DFT results

Crystal	Case	Method	Remark	Result
additional C atom in a-TaC	one simulation cell, preferred (lowest-energy) site, with Ta at 2.04, 2.11, 2.23, 2.25, 2.28 Å, ZPE neglected	PBEsol on rescaled r²SCAN geometries	not checked against measurements; a learned potential made the glass	E_sol per atom at the most stable site, diamond reference -0.05 eV
additional He atom in a-Ti35Si22N43	in one cell, at the most stable site, with nearby atoms N 2.47, Ti 2.49, N 2.58, N 2.60, N 2.66, Si 2.69, Si 2.75, N 2.76, N 2.76, Si 2.78, Ti 2.90, Ti 2.97, Ti 3.10, Ti 3.14 Å away, without zero-point energy	DFT (r2SCAN)	not checked against measurements; a learned potential made the glass	incorporation energy at the most stable site per atom, relative to He gas 0.53 eV
additional Br atom in a-Ti37Al27C36	averaged over structural models, ZPE neglected	RPBE on rescaled r²SCAN geometries	not checked against measurements; a most stable site has a host atom moved to another place, and a lower one may have been missed; a site's energy may be too low, if the glass itself settled; the glass itself settled at a site, which makes this unsure; a learned potential made the glass	solution energy per atom at the most stable site relative to Br2 gas 0.34 eV
an extra He atom in amorphous WSi2	in one cell, at the most stable site, with nearby atoms Si 2.50, Si 2.50, Si 2.58, Si 2.59, Si 2.61, Si 2.62, Si 2.62, W 2.94, W 2.95, W 3.32, W 3.32, W 3.52 Å away, without zero-point energy	RPBE on rescaled r²SCAN geometries	not checked against measurements; a learned potential made the glass	incorporation energy at the most stable site per atom, relative to He gas 1.36 eV
an extra N atom in amorphous Ru70Ta30	in one cell, at the most stable site, with nearby atoms Ru 2.03, Ta 2.06, Ta 2.07, Ta 2.17, Ru 2.24 Å away, without zero-point energy	RPBE on rescaled r²SCAN geometries	not checked against measurements; a learned potential made the glass	solution energy per atom at the most stable site relative to N2 gas -0.94 eV
an extra Ar atom in amorphous Ti37Al27C36	in one cell, at the most stable site, with nearby atoms Ti 2.67, C 2.85, Al 2.89, Ti 2.89, Ti 3.12 Å away, without zero-point energy	DFT (r2SCAN)	not checked against measurements; the glass itself settled at a site, which makes this unsure; a most stable site has a host atom moved to another place, and a lower one may have been missed; a learned potential made the glass	incorporation energy at the most stable site per atom, relative to Ar gas 3.51 eV
additional H atom in a-Ru37Ta37N26	averaged over structural models, ZPE neglected	PBEsol on rescaled r²SCAN geometries	not checked against measurements; a learned potential made the glass	solution energy per atom at the most stable site relative to H2 gas -0.45 eV
additional C atom in a-Ta50N32O18	single model cell, deepest site, distances to Ta of 2.13, 2.17, 2.17, 2.18, 2.38, 2.41 Å, excluding zero-point vibrations	DFT (r2SCAN)	not checked against measurements; a most stable site has a host atom moved to another place, and a lower one may have been missed; a learned potential made the glass	E_sol per atom at the most stable site, diamond reference -0.74 eV
additional C atom in a-W2N	single model cell, deepest site, distances to W of 2.11, 2.14, 2.15, 2.21, 2.21, 2.21 Å, excluding zero-point vibrations	DFT (r2SCAN)	not checked against measurements; the glass itself settled at a site, which makes this unsure; a most stable site has a host atom moved to another place, and a lower one may have been missed; a learned potential made the glass	E_sol per atom at the most stable site, diamond reference -0.86 eV
an extra Ar atom in amorphous Ti35Al15N50	in one cell, at the most stable site, with nearby atoms N 2.80, Al 2.87, N 3.03, N 3.04, Al 3.06, N 3.09, Al 3.11, Ti 3.14, N 3.15, N 3.17, Ti 3.32, Ti 3.43, Ti 3.74, Ti 4.02 Å away, without zero-point energy	DFT (r2SCAN)	not checked against measurements; a site's energy may be too low, if the glass itself settled; a cell of the glass isn't fully settled; a most stable site has a host atom moved to another place, and a lower one may have been missed; a learned potential made the glass	incorporation energy at the most stable site per atom, relative to Ar gas 1.36 eV
an extra F atom in amorphous Ta50C25N25	mean over cells, without zero-point energy	RPBE on rescaled r²SCAN geometries	not checked against measurements; a site's energy may be too low, if the glass itself settled; a most stable site has a host atom moved to another place, and a lower one may have been missed; the glass itself settled at a site, which makes this unsure; a learned potential made the glass	solution energy per atom at the most stable site relative to F2 gas -3.22 eV